Computed values

We ran DFT-r2SCAN on tetragonal ZnMoTiHf [P4mm] and found that its volume per atom is 17 Å3/atom.

We ran DFT-HSE06 on NaMg2GaO4 [I-42m] and found that its mass per unit volume is 3.443 g/cm3, its average nearest-neighbor distance is 1.937 Å, its lattice parameter along the a axis is 4.836 Å, its lattice parameter c is 8.467 Å and its ⟨d⟩ from the Na site to its 4 NNs is 2.250 Å.

We ran DFT-PBEsol on orthorhombic Al3NPAs [Imm2] (at 2.5 gigapascals) and found that its min. optical phonon freq. at Γ (imag. as negative) is 91.34 cm-1, its directionally averaged lattice thermal conductivity κL at room temperature is 20.27 W/(m·K) and its directionally averaged lattice thermal conductivity at room temperature without isotope scattering is 20.27 W/(m·K).

When KAlSbH [R3m] is calculated with DFT-PBEsol, the volume per atom is 25 Å3/atom.